Calculated properties

Within transition-state theory on rev-vdW-DF2//r²SCAN+rVV10, the reaction BCl3(g) → BCl2* + Cl* (dissociative adsorption) at two bonded surface atoms (bare Si and bare Si) on H-terminated Si(110) except at the reaction site (1.25 nm² cell) (remark: r2SCAN+rVV10 missed its lab check on barriers; a barrierless path may exist) is found to have a log10 of the gas-surface reaction rate in s⁻¹ per free site at a reactant gas pressure of 1 Torr and 400 °C of 3.7, a log10 of the gas-surface reaction rate in s⁻¹ per free site at a reactant gas pressure of 1 Torr and 600 °C of 3.4, a log10 of the gas-surface reaction rate in s⁻¹ per free site at a reactant gas pressure of 1 Torr and 800 °C of 3.2 and a log10 of the gas-surface reaction rate in s⁻¹ per free site at a reactant gas pressure of 1 Torr and 1000 °C of 3.1.
Within transition-state theory on HSE06-D3(BJ)//r²SCAN+rVV10 with a CCSD(T) cluster correction, the etch step (*O)SiF3 + HF(g) → *OH + SiF4(g) (HF breaking the last Si-O back bond) on low-cristobalite SiO₂(101) carrying 4.9 single silanol (≡Si–OH) sites per nm² (1.63 nm² cell) (remark: r2SCAN+rVV10 missed its lab check on barriers) is found to have a log₁₀[r(1 Torr, 25 °C)/s⁻¹] for reaction from the gas phase (r per free site) of -11.6, a log₁₀[r(1 Torr, 250 °C)/s⁻¹] for reaction from the gas phase (r per free site) of -5.7, a log₁₀[r(1 Torr, 600 °C)/s⁻¹] for reaction from the gas phase (r per free site) of -2.5, a log base 10 of the per-second reaction rate constant of the adsorbed species at 25 °C of -10.0, a log base 10 of the per-second reaction rate constant of the adsorbed species at 250 °C of -0.5 and a log base 10 of the per-second reaction rate constant of the adsorbed species at 600 °C of 4.6.